Computed values

According to r²SCAN+rVV10//rev-vdW-DF2, decomposition of adsorbed Ir(CH$_{2}$CHCH$_{2}$)(CO)$_{2}$ to adsorbed Ir(CH$_{2}$CHCH$_{2}$)(CO) and adsorbed CO on the Ir(100) surface (remark: the same calculation in rev-vdW-DF2 missed its lab check) has an activation barrier from the adsorbed reactant of 0.03 eV. According to r2SCAN meta-GGA, the fluorine-gallium pair ($\mathrm{F_{i}}$–$\mathrm{Ga_{Ge}}$) in Ge-I (at the experimental lattice parameters, charge state 0) (remark: such values missed their lab check; one k-point can split like atoms by about 0.3 eV) has an initial-state Ge 2p binding-energy shift from the perfect crystal (one atom 2.5 Å from the defect's centre) of -0.46 eV, an initial-state Ge 2p binding-energy shift from the perfect crystal (one atom 2.7 Å from the defect's centre) of 0.53 eV, an initial-state Ge 2p binding-energy shift from the perfect crystal (mean over 2 atoms 2.8 Å from the defect's centre) of -0.39 eV, an initial-state Ge 2p binding-energy shift from the perfect crystal (mean over 4 atoms 3.8 Å from the defect's centre) of -0.01 eV, an initial-state Ge 2p binding-energy shift from the perfect crystal (one atom 4.0 Å from the defect's centre) of 0.07 eV and an initial-state Ge 2p binding-energy shift from the perfect crystal (one atom 4.3 Å from the defect's centre, the lower in value of 2 sorts there) of -0.16 eV. At the r2SCAN meta-GGA level, Zr substituting for Ni at the Σ5 (210)[001] symmetric tilt grain boundary in CsCl-type NiAl (0 K tensile test normal to the grain boundary with no lateral cell relaxation, one Zr atom for every 0.37 nm² of boundary, 88-site bicrystal model measuring 5.7 Å in its narrowest direction with a boundary every 14 Å) (remark: not checked against measurements; a rearranged structure's, as it gave way in part first, so it may depend much on the loading steps; usually a few % past an instability) shows an ideal tensile strength (the highest normal stress) of 14.5 GPa. At the DD-RSH-CAM level, Ir on Mo's site in 3R-MoS2 (space group R3m) shows a distance from the Ir atom to its nearest neighbour, S (charge -2) of 2.28 Å and a displacement of the Ir atom from the lattice site (charge -2) of 0.67 Å. At the LAK ΔSCF on r²SCAN geometries level, an O atom (neighbours Ga at 1.89 Å (which has 4 O), Ga at 1.90 Å (5 O), In at 2.33 Å (6 O), In at 2.48 Å (6 O)) in amorphous In-Ga-Zn-O (In:Ga:Zn = 2:1:2) (quenched, defect-free, sample ID 7) (remark: not checked against measurements; a learned potential made the glass) shows a core-level O 1s binding-energy shift (relative to its element's mean in the defect-free film) of 0.82 eV. At the DLPNO-CCSD(T)/CBS//B3LYP-D4 plus ωB97M-V/SMD solvation with no outer waters level, the aqueous equilibrium [Ge(OH)5]⁻ + C2H4O3 ⇌ [Ge(C2H2O3)(OH)3]⁻ + 2 H2O (ligand, in any protonation state: glycolate) (remark: not checked against measurements, and ωB97M-V/SMD's mean absolute error on binding constants is 9.3 log units) shows a log10 of the equilibrium constant at 25 °C of 12.2. At the rev-vdW-DF2//r²SCAN+rVV10 level, the removal of one surface atom as RuCl4(g) on ruthenium (10$\bar{1}$0) surface, bare before adsorption, with 6.5 × 10¹⁴ Cl atoms/cm² adsorbed (A = 0.92 nm² per surface cell) (remark: not checked against measurements; an upper bound; its electronic state is in doubt; r2SCAN+rVV10's magnetism here may be an artefact) shows a removal energy (at the easiest site found, with any ligands taken from the surface) of 9.05 eV. At the TASK level, interstitial H near the interface of SiO2 on Si(001) (model 3) (1.3 Å into the amorphous SiO2 from interface 1, bonded to 1 Si at charge +1, bonded to 1 Si at charge -1) (remark: one site in one model; a metastable level in HSE06; its rebonding leaves an atom further out short of a bond; the H stays a proton, with its electrons on the stack's own atoms; the same calculation in HSE06 missed its lab check) shows a transition level above valence band of Si (0/-1) of 0.83 eV. According to HSE06 on r²SCAN geometries, a Ga atom (neighbours O at 1.83, 1.83, 1.83 and 1.89 Å; nearest metal Zn at 2.73 Å; 3.57 Å from the defect) at interstitial H (charge +1; as a hydroxyl; nearest metals Ga at 2.2 Å, Ga at 2.4 Å, Ga at 2.6 Å, Ga at 3.1 Å and Zn at 3.3 Å) in amorphous Ga-Zn mixed oxide with a molar Ga-to-Zn ratio of 2:1 (remark: such values missed their lab check; a learned potential made the glass) has a quadrupole coupling C_Q of ⁷¹Ga of 22.1 MHz and a field-gradient asymmetry η of 0.58. According to r²SCAN + T-matrix and Boltzmann transport, a molybdenum-for-boron substitution in zinc blende BP (space group F$\bar{4}$3m, cubic) (uncharged, spin moment 1 μ$_{B}$ per defect, 1e20 defects per cm³) (remark: this method missed its lab check; leaves out scattering by the defect's spin or reorientation; rough, as its electronic state depends on the k-points) has a mean phonon-defect scattering rate (1.5 THz) of 0.51 ns⁻¹, a mean phonon-defect scattering rate (2 THz) of 2.1 ns⁻¹, a mean phonon-defect scattering rate (3 THz) of 54 ns⁻¹, a mean phonon-defect scattering rate (4 THz) of 380 ns⁻¹, a mean phonon-defect scattering rate (6 THz) of 91 ns⁻¹ and a mean phonon-defect scattering rate (8 THz) of 160 ns⁻¹. At the HSE06 ΔSCF on r²SCAN+rVV10 geometries level, a surface O atom (bonded to 3 Hf, and to Ru of the adsorbate; 1.4 Å below the adsorbate-free surface's top heavy atom) beside intact adsorbed RuO4 on hydroxylated m-HfO$_{2}$($\bar{1}$11) surface with terminal OH, bridging OH and H$_{2}$O coverages of 2.3, 2.3 and 2.3 nm⁻² (surface concentration Γ = 0.76 nm⁻²) (remark: its lab check passed, but had no case like this; a bond of the surface opens) shows a core-level O 1s binding energy (from the vacuum level of the adsorbate-free surface, calibrated to one measured line) of 535.14 eV and a core-level O 1s binding-energy shift (relative to the substrate's own line) of 0.41 eV. At the LAK on r²SCAN geometries level, an In atom (bonded to 4 O; to 5 O without the defect; 2.58 Å from the defect) at an O vacancy (charge +2; the missing O was bonded to 4 In; nearest metals In at 2.2 Å, In at 2.6 Å, In at 2.7 Å, In at 3.1 Å and In at 3.6 Å) in amorphous In-Ga-Zn oxide (In:Ga:Zn = 3:1:1) (remark: such values missed their lab check, which had only other elements; a learned potential made the glass) shows a quadrupole coupling C_Q of ¹¹⁵In of 284 MHz.